When the Ba2GeO4 (001) surface (I4/mmm) (6.5 Å thin film) is calculated with HSEsol, the E_vac − E_VBM is 3.88 eV.

We ran hybrid DFT (HSE06) on substitutional Al on the Ge site (Al_Ge) in GeSi5 (Pm) (1/8 substitution) and found that its calculated largest spacing between adjacent energy levels near the Fermi level is 0.680 eV and its calculated HOMO-LUMO energy gap ΔEHL is 0.000 eV.

We ran MACE-MPA-0 (machine-learned potential) on the InTi3S6 (11-20) surface (R-3) (8.7 Å thin film) and found that its surface energy per unit area is 0.36 J/m^2.

When the AlRh2Ta (110) surface (P4/mmm) (8.1 Å thin film) is calculated with hybrid DFT (HSE06), the calculated E_gap is 0.00 eV.

When substitutional Zn on the Ga site (Zn_Ga) (next to 3 As and 1 P) in Al3Ga3PAs5 (Pmm2) (1/6 substitution) is calculated with PET-OMat-S (machine-learned potential), the ΔE_sub is 0.59 eV.

We ran r²SCAN+SOC on the (001) surface of Au5Ag6Ga (Immm) (6.0 Å film) (remark: doubtful) and found that its DOS within ~0.2 eV of EF is 0.374 states/eV per atom.

We ran OFR2 on the (100) surface of LaRhNiSnAs (P4/nmm) (4.3 Å film) (remark: doubtful: it includes the strain energy of another functional's geometry) and found that its surface energy per unit area is 1.08 J/m^2.

We ran DFT (PBEsol) on CuNi2Ru3 (C2) and found that its atomic volume is 12.1 A^3/atom.

When the SnInBr3 (11-20) surface (R3c) (4.0 Å thin film) is calculated with hybrid DFT (HSE06) (remark: doubtful: it includes the strain energy of another functional's geometry), the surface energy per unit area is 0.05 J/m^2.

When the CdPb2S3 (100) surface (Imm2) (4.2 Å thin film) is calculated with DFT-LDA, the E_vac − E_VBM is 5.24 eV.

We ran DFT (r2SCAN) on a neutral Li interstitial in SnGe (Cm) (36-atom cell) and found that its largest displacement magnitude among host-lattice atoms is 0.076 angstrom.

When the (100) surface of Ta2NbGa2 (P4/mbm) (10.3 Å film) is calculated with hybrid DFT (HSE06), the DOS within ~0.2 eV of EF is 0.518 states/eV per atom.

When Bi substituting for Ca in CaMnF6 (P312) (1 in 6) is calculated with r²SCAN+rVV10, the calculated largest spacing between adjacent energy levels near the Fermi level is 2.886 eV and the calculated HOMO-LUMO energy gap ΔEHL is 0.000 eV.

When substitutional Na on the Cd site (Na_Cd) in In2CdO4 (I4_1/amd) (1/4 substitution) is calculated with DFT (r2SCAN), the ΔE_sub is 1.32 eV.

When the Al2PdLa2 (001) surface (C2/m) (9.2 Å thin film) is calculated with DFT (PBEsol) (remark: doubtful: the cells may differ in a second way, such as a distortion that only some of them made, so their differences needn't come from the stated change), the surface energy per unit area is 1.08 J/m^2.

When ordered CdSe0.25S0.75 (Amm2) is calculated with DFT (PBEsol), the bulk elastic modulus is 59 GPa.

When a neutral Pt-on-B antisite defect (Pt_B) in ordered Ba0.5Sr0.5Pt4B (P6/mmm) (vs. pure elements, 36 atoms/cell) is calculated with SevenNet-0 (machine-learned potential), the formation energy is 2.94 eV.

When BiInAu4 (Cmcm) is calculated with DFT (PBEsol) (remark: doubtful: it relaxed to a cell whose proportions differ from the given one's by over 8%), the formation energy from the elements is -0.05 eV atom⁻¹.

We ran r²SCAN+D3(BJ) on ordered Sn0.5Si0.25Ge0.25SSe (P1) and found that its atomic volume is 22.6 A^3/atom.

When MoNb2Si2 (P4/mbm) is calculated with vdW-DF (remark: doubtful: it includes the strain energy of another functional's geometry), the formation energy from the elements is -0.39 eV atom⁻¹.

We ran DFT (PBEsol) on Pb substituting for Nb (12-fold site) in Nb5Te4 (I4/m) (1 in 15) and found that its ΔE_sub is 2.68 eV.

When a neutral Ni-on-Mg antisite defect (Ni_Mg) (site 1 of 3) in NiPt6Mg5 (Immm) (vs. pure elements, 36 atoms/cell) is calculated with r²SCAN+rVV10 (remark: doubtful: the cells may be in different spin or electronic states, so their differences needn't come from the stated change), the formation energy is 1.40 eV.

We ran DFT (r2SCAN) on a 2D form of ordered InTe0.75S0.25 and found that its unit cell dimension a is 4.228 angstrom, its length of lattice vector b is 7.299 angstrom, its average nearest-neighbor distance is 2.726 angstrom, its thickness excluding van der Waals radii is 5.657 angstrom and its avg. distance from Te to its 3 NNs is 2.838 angstrom.

We ran DFT (PBEsol) on substitutional F on the O site (F_O) (3-fold site) in SnCoNa2O4 (P2/m) (1/16 substitution) and found that its total magnetic moment per cell is 11.06 μB and its largest local magnetic moment (spin contribution) is 2.424 μB.